Task: estimate the r2SCAN+rVV10 result for the reaction Hhfac → hfac* + H* (by O-H scission; Hhfac = hexafluoroacetylacetone (enol)) on pristine Ru(0001) (supercell area of 1.01 nm²) (remark: this method missed its lab check on barriers).
Answer: activation barrier from the adsorbed state 0.81 eV and transition-state energy relative to the separated reactants -2.01 eV

Q: What does rev-vdW-DF2//r2SCAN+rVV10 give for the reaction SiH3CH3(g) → SiH2CH3* + H* (dissociative adsorption; SiH2CH3 goes to the Ge atom and H to the Si atom) at neighbouring atoms of two dimers in one row (bare Si and bare Ge) on clean Si(001)-2x1 (surface supercell of 2.36 nm²) (remark: r2SCAN+rVV10 missed its lab check on barriers; a state with two lone dangling bonds may have a lower, spin-polarized form)?
A: The activation energy from the adsorbed state is 0.55 eV, the transition-state energy relative to the separated reactants is 0.05 eV and the backward reaction barrier is 1.52 eV.

Q: What does rev-vdW-DF2//r2SCAN+rVV10 give for the reaction Sb (second layer) + Ge (top layer) → Sb (top layer) + Ge (second layer) (direct exchange between the top two layers; the two bonded atoms swap places directly, with no adatom or vacancy to help) on clean Ge(001)-2×1 (2.56 nm² cell) (remark: not checked against measurements; a bare dimer is flat rather than buckled in some state; the reference surface relaxed to a lower form)?
A: The forward reaction barrier, Ea,fwd is 0.85 eV, the backward reaction barrier is 1.36 eV and the Ea,overall (largest energy increase from any state to a later one) is 0.94 eV.

Q: What does ωB97M-V//r2SCAN+rVV10 give for the reaction Cl* + H* → HCl(g) (recombinative desorption; both atoms leave one Ge atom) with both atoms from the first of two neighbouring top atoms that aren't dimerised (GeH-Cl and GeH-H) on otherwise H-covered germanium(001)-2×1, strained by +1.5% in-plane (surface supercell of 2.64 nm²) (remark: r2SCAN+rVV10 missed its lab check on barriers)?
A: The forward reaction barrier, Ea,fwd is 2.23 eV and the activation energy of the reverse reaction starting from the adsorbed products is 0.78 eV.

Q: What does ωB97M-V//r2SCAN+rVV10 give for the reaction O-H* + HfCpCl3 → O-HfCl3* + CpH (HfCpCl3 = trichloro(cyclopentadienyl)hafnium) on amorphous Al2O3 with 7.2 OH per nm² (1.11 nm² cell) (remark: r2SCAN+rVV10 missed its lab check on barriers; a higher saddle may lie on the way; includes a surface proton's move; one patch of a glass that a learned potential made; other bonds change too; the slab has a lower form)?
A: The activation barrier from the adsorbed state is 1.46 eV.

Q: What does rev-vdW-DF2//r2SCAN+rVV10 give for the reaction C6H6N* + H2O → aniline + OH* at a full inhibitor layer of aniline (bound by aniline → C6H6N* + ½ H2; 2.0 per nm²) on bare Co(0001) (1.47 nm² cell) (remark: r2SCAN+rVV10 missed its lab check on layers' densities and losses; an unconfirmed saddle; includes a rearrangement of the surface; the reference surface isn't in its lowest form; the saddle covers only part of the step; the top comes before the co-reactant splits)?
A: The activation barrier from the adsorbed state is 0.06 eV.

Q: What does optB88-vdW//r2SCAN+rVV10 give for the reaction N-H* + Hf(OiPr)4 → N-Hf(OiPr)3* + iPrOH (Hf(OiPr)4 = tetraisopropoxohafnium) at a full inhibitor layer of acetic acid (bound by AcOH + NH2* → C2H3O2* + NH3; 4.3 per nm²) on NH₂/NH-terminated amorphous Si₃N₄ (4.3 NH₂/nm², 4.3 NH/nm²) (supercell area of 1.16 nm²) (remark: not checked against measurements; crowded by its periodic images; its edge-sharing tetrahedra may be unusually reactive; one patch of a glass that a learned potential made; the slab has a lower form)?
A: The activation barrier from the adsorbed state is 1.67 eV.

Q: What does HSE06-D3(BJ)//r2SCAN+rVV10 with a ωB97M-V cluster correction give for the etch step (*Si)3Si(CH3) + H2O(g) → (*Si)2Si(CH3)(OH) + *SiH (H2O breaking the Si-Si back bond) on CH₃-terminated Si(111) (one CH₃ per top-layer Si) (in-plane cell area of 1.15 nm²) (remark: r2SCAN+rVV10 missed its lab check on barriers)?
A: The activation energy from the adsorbed state is 2.86 eV, the transition-state energy relative to the separated reactants is 2.76 eV, the ΔE‡_rev is 2.06 eV and the overall activation barrier ΔE‡ (largest uphill difference between any state and a subsequent one) is 2.86 eV.

Q: What does rev-vdW-DF2//r2SCAN+rVV10 give for the reaction O-H* + SiHMe(OEt)2 → O-SiHMe(OEt)* + EtOH (first ligand exchange) on amorphous SiO2 with 4.1 OH per nm² (1.45 nm² cell) (remark: r2SCAN+rVV10 missed its lab check on barriers; one patch of a glass that a learned potential made)?
A: The activation energy from the adsorbed state is 1.16 eV, the transition-state energy relative to the separated reactants is -0.05 eV and the activation energy of the reverse reaction starting from the adsorbed products is 1.11 eV.

Task: estimate the rev-vdW-DF2 on r2SCAN+rVV10 geometries result for the reaction Si-C + NH3 → Si-NH2 + H-C of one molecule with one Si-C bond in H-free a-SiO_xC_y with 9 at.% C (cell composition Si₄₂C₁₀O₆₄) (for the bond with the lowest-energy transition state found) (remark: barely checked against measurements; the glass is a bond-switching model; probably about 0.2 eV too low, to judge by coupled cluster on molecules).
Answer: ETS − E(lowest state of the molecule beside the bond) 1.11 eV

Task: estimate the optB88-vdW//r2SCAN+rVV10 result for the reaction SiMe3(NMe2) → SiMe3* + NMe2* (SiMe3(NMe2) = (dimethylamino)trimethylsilane) on bare tetragonal W2N(001), of the β-Mo2N type (supercell area of 1.46 nm²) (remark: r2SCAN+rVV10 missed its lab check on barriers; a lower path may exist; a structure isn't fully relaxed; its electronic state is in doubt; the slab has a lower form).
Answer: activation barrier from the adsorbed state 0.98 eV and transition-state energy relative to the separated reactants -0.52 eV

Q: What does optB88-vdW//r2SCAN+rVV10 give for the reaction C2H3O* + H2 → C2H4O + H* at a full inhibitor layer of acetic acid (bound by AcOH → C2H3O* + O* + ½ H2; 3.9 per nm²) on pristine Mo(110) (supercell area of 1.54 nm²) (remark: r2SCAN+rVV10 missed its lab check on layers' densities and losses)?
A: The activation barrier from the adsorbed state is 0.50 eV, the transition-state energy relative to the separated reactants is 0.41 eV, the final-state energy with products adsorbed, relative to reactants at infinite separation is -0.32 eV, the net reaction energy with reactants and products at infinite separation is 0.93 eV, the reaction energy including product desorption, relative to the separated reactants, with the surface annealed is 0.81 eV and the desorption energy of the gaseous by-product is 1.26 eV.

Q: What does optB88-vdW//r2SCAN+rVV10 give for the reaction Ru(tmm)(CO)3 → Ru(tmm)(CO)2* + CO* (Ru(tmm)(CO)3 = tricarbonyl(trimethylenemethane)ruthenium) on bare TiN(100) (1.16 nm² cell) (remark: r2SCAN+rVV10 missed its lab check on barriers)?
A: The activation barrier from the adsorbed state is 0.69 eV and the transition-state energy relative to the separated reactants is -0.57 eV.

Task: estimate the r2SCAN+rVV10 result for the etch step *RhF2 + *F → RhF3(g) (the Rh is an adatom, and takes F from the terrace) on Rh(111) bearing 1.0 terrace F per nm² (cell area 0.99 nm²) (remark: not checked against measurements; a higher saddle may lie on the way; r2SCAN+rVV10's magnetism here may be an artefact).
Answer: ΔE‡ 0.44 eV and Ea,rev (from the adsorbed products) 0.07 eV

Task: estimate the r2SCAN+rVV10 result for the reaction O-H* + O-Hf(C5H5)(NMe2)2* → (O)2Hf(C5H5)(NMe2)* + HNMe2 (later ligand exchange; following O-H* + HfCp(NMe2)3 → O-Hf(C5H5)(NMe2)2* + HNMe2; the grafted Hf is bonded to two O of the surface) on hydroxylated m-ZrO₂(1̄11) with 4.5 bridging OH groups per nm² (surface supercell of 1.33 nm²) (remark: this method missed its lab check on barriers).
Answer: forward reaction barrier, Ea,fwd 0.38 eV, activation energy of the reverse reaction starting from the adsorbed products 0.44 eV and overall kinetic barrier for reaction and desorption (largest cumulative climb between any state and a later one) 0.51 eV

Q: What does rev-vdW-DF2//r2SCAN+rVV10 give for the etch step HF(g) → F (on 2 Cu) + H (on 3 Cu) (HF breaking its H-F bond) on pristine Cu(110) surface (cell area 1.08 nm²) (remark: not checked against measurements)?
A: The activation energy from the adsorbed state is 0.43 eV, the transition-state energy relative to the separated reactants is 0.21 eV and the backward reaction barrier is 0.83 eV.

Q: What does ωB97M-V//r2SCAN+rVV10 give for the reaction 2 Bi (top layer) → Bi2(g) + a dimer vacancy (desorption of a group V dimer) at the two atoms of one dimer (bare Bi and bare Bi) on clean Si(001)-2×1, strained by +3.0% in its plane, with its top layer of Bi (surface supercell of 2.51 nm²) (remark: not checked against measurements; for the first to leave a perfect terrace; no saddle was found)?
A: The forward reaction barrier, Ea,fwd is 5.72 eV.

Q: What does rev-vdW-DF2//r2SCAN+rVV10 give for the reaction O-H* + MoO2(acac)2 → O-MoO(OH)(acac)2* (MoO2(acac)2 = bis(acetylacetonato)dioxomolybdenum) on a-WO₃ surface (4.1 OH nm⁻²) representing the native oxide of tungsten (supercell area of 1.46 nm²) (remark: r2SCAN+rVV10 missed its lab check on barriers; a lower path may exist; one patch of a glass that a learned potential made)?
A: The activation barrier from the adsorbed state is 0.79 eV and the transition-state energy relative to the separated reactants is -0.52 eV.

Q: What does rev-vdW-DF2//r2SCAN+rVV10 give for the reaction N2(g) → N2* (addition to dangling bonds; one N atom bonds to each site) at two neighbouring top atoms (bare Si and bare Si) on otherwise H-covered 4H-SiC(0001) (0.98 nm² cell) (remark: r2SCAN+rVV10 missed its lab check on barriers; a spin crossing wasn't calculated; its electronic state is in doubt)?
A: The activation energy from the adsorbed state is 0.11 eV, the transition-state energy relative to the separated reactants is -0.17 eV, the backward reaction barrier is 0.63 eV and the Ea,overall (largest energy increase from any state to a later one) is 0.19 eV.

Q: What does HSE06-D3(BJ)//r2SCAN+rVV10 give for the reaction PH3(g) → PH2* + H* (dissociative adsorption) at the two atoms of one dimer (bare Si and bare Si) on clean Si0.75Ge0.25(001)-2×1, strained to the lattice of Si (−1.0%) (2.36 nm² cell) (remark: r2SCAN+rVV10 missed its lab check on barriers; one random arrangement of the alloy)?
A: The activation energy from the adsorbed state is 0.97 eV, the transition-state energy relative to the separated reactants is -0.56 eV and the backward reaction barrier is 1.80 eV.

Task: estimate the ωB97M-V//r2SCAN+rVV10 result for the reaction RuCp2 → Ru(C5H5)* + C5H5* (RuCp2 = bis(cyclopentadienyl)ruthenium) on amorphous Ta2O5 with 4.7 OH per nm² (1.27 nm² cell) (remark: r2SCAN+rVV10 missed its lab check on barriers; one patch of a glass that a learned potential made; the saddle may be that of another motion; the slab has a lower form).
Answer: activation barrier from the adsorbed state 2.74 eV and transition-state energy relative to the separated reactants 1.54 eV

Q: What does optB88-vdW//r2SCAN+rVV10 give for the reaction Ru(CO)3(tmm·H)* + H2 → RuH(CO)3(tmm·H)* + H* (with that H on an atom that held the fragment, and then RuC7H8O3 leaves to the gas) on amorphous TiO2 with 4.1 OH per nm², carrying the product of O-H* + Ru(tmm)(CO)3 → O-Ru(CO)3(tmm·H)* (1.46 nm² cell) (remark: not checked against measurements; a lower path may exist; one patch of a glass that a learned potential made)?
A: The activation barrier from the adsorbed state is 1.18 eV and the transition-state energy relative to the separated reactants is 1.08 eV.